First-principles data

| crystal | space group | method | result |
|---|---|---|---|
| SrLaAgTe₃ | Cmcm | r2SCAN+rVV10 | minimum silver–tellurium bond distance d_min 2.80 Å; minimum lanthanum–tellurium bond distance d_min 3.22 Å; minimum strontium–tellurium bond distance d_min 3.34 Å |
| KCdGeBr₅ | C2/c | r2SCAN+rVV10 | minimum cadmium–bromine bond distance d_min 2.59 Å; minimum germanium–bromine bond distance d_min 2.72 Å; minimum potassium–bromine bond distance d_min 3.24 Å |
| AgAu₄Zn₂ | I4/mmm | r²SCAN | minimum silver–gold bond distance d_min 2.80 Å; minimum gold–zinc bond distance d_min 2.80 Å |
| CoCrN2 | R3m | r²SCAN | minimum chromium–nitrogen bond distance d_min 1.82 Å; minimum cobalt–nitrogen bond distance d_min 1.87 Å |
| Rb₄Pr₃NpS₈ | R3̄m | r2SCAN+rVV10 | minimum neptunium–sulfur bond distance d_min 2.85 Å; minimum praseodymium–sulfur bond distance d_min 2.88 Å; minimum rubidium–sulfur bond distance d_min 3.33 Å |
| BaSrInWO6 | C2/c | r2SCAN+U | minimum tungsten–oxygen bond distance d_min 1.91 Å; minimum indium–oxygen bond distance d_min 2.15 Å; minimum strontium–oxygen bond distance d_min 2.60 Å; minimum barium–oxygen bond distance d_min 2.78 Å |
| SrNiIO₆ | C2 | r²SCAN | minimum iodine–oxygen bond distance d_min 1.85 Å; minimum nickel–oxygen bond distance d_min 1.87 Å; minimum strontium–oxygen bond distance d_min 2.52 Å |
| Cs₃As₅O₉ | P31m | r²SCAN | minimum arsenic–oxygen bond distance d_min 1.68 Å; minimum cesium–oxygen bond distance d_min 3.04 Å |
| Ba8Mg | I4/mmm | r²SCAN | minimum barium–magnesium bond distance d_min 3.99 Å; Ba–Ba nearest-neighbor distance 4.29 Å |
| Eu₃SbO₇ | Cmcm | r²SCAN | minimum antimony–oxygen bond distance d_min 1.98 Å; minimum europium–oxygen bond distance d_min 2.24 Å |
| Mn2RhZn | F-43m | r²SCAN | Mn–Mn nearest-neighbor distance 2.62 Å; minimum manganese–rhodium bond distance d_min 2.62 Å; minimum manganese–zinc bond distance d_min 2.62 Å |
| RhGeTe | Pbca | r²SCAN | minimum rhodium–germanium bond distance d_min 2.45 Å; minimum rhodium–tellurium bond distance d_min 2.69 Å |
| YPtGa₅ | P4/mmm | r²SCAN | minimum platinum–gallium bond distance d_min 2.57 Å; Ga–Ga nearest-neighbor distance 2.76 Å; minimum yttrium–gallium bond distance d_min 2.97 Å |
| Sc₈TiGa₂ | C2/m | r²SCAN | minimum scandium–gallium bond distance d_min 2.77 Å; minimum scandium–titanium bond distance d_min 2.90 Å |
| ScV(PO₄)₂ | C2/m | r2SCAN+U | minimum phosphorus–oxygen bond distance d_min 1.51 Å; minimum vanadium–oxygen bond distance d_min 1.93 Å; minimum scandium–oxygen bond distance d_min 2.03 Å |
| C₁₀H₈CoN₁₄ | C2/c | r2SCAN+rVV10 | minimum nitrogen–hydrogen bond distance d_min 1.01 Å; minimum carbon–hydrogen bond distance d_min 1.08 Å; minimum carbon–nitrogen bond distance d_min 1.16 Å; N–N nearest-neighbor distance 1.32 Å; minimum cobalt–nitrogen bond distance d_min 2.05 Å |
| Ca₂CrN₃ | C2/c | r²SCAN | minimum chromium–nitrogen bond distance d_min 1.73 Å; minimum calcium–nitrogen bond distance d_min 2.41 Å |
| Sr6PtBi2 | P-62m | r2SCAN+rVV10 | minimum strontium–platinum bond distance d_min 3.21 Å; minimum strontium–bismuth bond distance d_min 3.42 Å |
| SmPtGe2 | Immm | r²SCAN | Ge–Ge nearest-neighbor distance 2.41 Å; minimum platinum–germanium bond distance d_min 2.49 Å; minimum samarium–germanium bond distance d_min 3.03 Å |
| Tc2SeS3 | P-1 | r2SCAN+rVV10 | minimum technetium–sulfur bond distance d_min 2.28 Å; minimum technetium–selenium bond distance d_min 2.57 Å |
| Cs₂NaCuF₆ | Fm3̄m | r²SCAN | minimum copper–fluorine bond distance d_min 1.92 Å; minimum sodium–fluorine bond distance d_min 2.41 Å; minimum cesium–fluorine bond distance d_min 3.07 Å |
| CeAm₂O₄ | Pbam | r2SCAN+U | minimum americium–oxygen bond distance d_min 2.32 Å; minimum cerium–oxygen bond distance d_min 2.39 Å |
| SrCa₆Ag₂ | C2/m | r²SCAN | minimum calcium–silver bond distance d_min 3.12 Å; minimum strontium–silver bond distance d_min 3.84 Å |
| Cu₂AlBr₆ | Ibam | r2SCAN+rVV10 | minimum aluminum–bromine bond distance d_min 2.32 Å; minimum copper–bromine bond distance d_min 2.34 Å |
| KTl₂NpBr₆ | P2₁/c | r2SCAN+rVV10 | minimum neptunium–bromine bond distance d_min 2.89 Å; minimum potassium–bromine bond distance d_min 3.18 Å; minimum thallium–bromine bond distance d_min 3.22 Å |
| SrIr₃P₂ | C2/m | r²SCAN | minimum iridium–phosphorus bond distance d_min 2.27 Å; minimum strontium–phosphorus bond distance d_min 2.97 Å; minimum strontium–iridium bond distance d_min 3.04 Å |
| CaAg₈Zn₂ | C2/m | r²SCAN | minimum silver–zinc bond distance d_min 2.71 Å; minimum calcium–silver bond distance d_min 2.93 Å |
| Ba2CaB2S6 | C2/m | r²SCAN | minimum boron–sulfur bond distance d_min 1.81 Å; minimum calcium–sulfur bond distance d_min 2.79 Å; minimum barium–sulfur bond distance d_min 3.28 Å |
| Pt₃Zn₂Ga | P3̄m1 | r²SCAN | minimum platinum–gallium bond distance d_min 2.63 Å; minimum platinum–zinc bond distance d_min 2.63 Å |
| C₁₂H₂₅NO₁₃ | P1 | r2SCAN+rVV10 | minimum hydrogen–oxygen bond distance d_min 0.97 Å; minimum hydrogen–nitrogen bond distance d_min 1.02 Å; minimum carbon–hydrogen bond distance d_min 1.09 Å; minimum carbon–oxygen bond distance d_min 1.24 Å |
| MgRhOsO₆ | P4₂nm | r²SCAN | minimum osmium–oxygen bond distance d_min 1.89 Å; minimum rhodium–oxygen bond distance d_min 1.97 Å; minimum magnesium–oxygen bond distance d_min 2.03 Å |
| SrCa₂Rh₆P₆ | Immm | r²SCAN | P–P nearest-neighbor distance 2.22 Å; minimum rhodium–phosphorus bond distance d_min 2.31 Å; minimum calcium–phosphorus bond distance d_min 3.14 Å; minimum strontium–phosphorus bond distance d_min 3.15 Å |